Simulation summary

We ran rev-vdW-DF2 on Al(dmap)I adsorbed on Al/Cu-terminated η2-CuAl(001) (axes b < c < a) (dmap: 1-dimethylamino-2-propoxide) and found that its Al-N bond length within the adsorbate is 2.09 Å, its longest C-N bond length within the adsorbate is 1.49 Å and its Al-I bond length within the adsorbate is 2.67 Å.